cubic InP (F-43m), interstitial O, charge 0
functional: r2SCAN
remark: such values missed their lab check, which had only other elements; one k-point can split like atoms by about 0.3 eV
initial-state P 2p binding-energy shift from the perfect crystal (one atom 4.3 Å from the defect's centre): 0.02 eV
initial-state In 3d binding-energy shift from the perfect crystal (one atom 4.4 Å from the defect's centre): 0.04 eV
initial-state P 2p binding-energy shift from the perfect crystal (one atom 4.4 Å from the defect's centre): 0.02 eV
initial-state P 2p binding-energy shift from the perfect crystal (one atom 5.1 Å from the defect's centre): -0.10 eV
initial-state In 3d binding-energy shift from the perfect crystal (one atom 5.4 Å from the defect's centre): -0.09 eV